First-principles data

## rhombohedral ZrHf4N5 (R-3m)
AM05 results
remark: doubtful: it includes the strain energy of another functional's geometry
enthalpy of formation: -2.1 eV/atom

## PbSe (lead selenide), nanosheet, -1% in-plane biaxial strain
LDA results
hole effective mass (harmonic mean over directions): 0.088 m_0
strain energy: 2.663 meV per atom
avg. in-plane σ2D (tension > 0): -0.974 N/m

## trigonal YGa4AlN6 (P3m1)
PBE results
effective mass of electrons: 0.19 m_0

## rhombohedral SnPb4STe4 (R3m)
rev-vdW-DF2 results
remark: doubtful
effective mass of electrons: 0.13 m_0